Calculations on tetragonal GeHfO3 (space group P4mm) with sX-LDA yield a theoretical direct band gap of 3.433 eV and a median energy of optical transitions of 7.595 eV.